Calculated properties

| Compound | Space group | System | Method | Remark | Formation energy [eV per atom] |
|---|---|---|---|---|---|
| Cu6AlGe | Pmm2 | - | PBEsol | - | -0.12 |
| PtRu2CoSi4 | Pm | - | PBEsol | - | -0.67 |
| Gd4GeSb7 | P1 | - | PBE+U | - | -0.70 |
| ordered Na0.5Li0.5HS | Pccm | - | PET-OMat-S (machine-learned potential) | - | -0.74 |
| BaPbZr2O6 | Amm2 | - | PBE | doubtful: it includes the strain energy of another functional's geometry | -2.83 |
| NbTaCSi | P4/mmm | - | MS2 | doubtful: it includes the strain energy of another functional's geometry | 0.17 |
| CrV3O6 | R3 | - | BLYP | - | -2.39 |
| V4MoCAs4 | P3m1 | - | PBE | - | -0.30 |
| TiSiC2 | P3m1 | P3m1-type order, 12% pairs of dissimilar atoms | PBE | - | -0.20 |
| TiTa2NbAl12 | Pmmm | - | rSCAN | doubtful: it includes the strain energy of another functional's geometry | -0.42 |
| Li2NbSe2 | Fmm2 | - | PBEsol | - | -0.65 |
| ZnGe4S5 | I4/mmm | - | PET-OMat-S (machine-learned potential) | - | -0.27 |
| MgZnSnO4 | Pmma | - | MACE-MPA-0 (machine-learned potential) | - | -2.03 |
| Ta5WN6 | P-31m | - | PBEsol | doubtful: it includes the strain energy of another functional's geometry | -1.03 |
| BeZn3O4 | P3m1 | - | PBE | doubtful: it includes the strain energy of another functional's geometry | -1.70 |
| NbReSSe3 | P3m1 | - | PBE+D3(BJ) | - | -0.56 |